Simulation summary

Calculations on K3HgInS4 (P212121) with DFT-r2SCAN yield a shear modulus of 10 GPa and a Young's modulus of 26 GPa.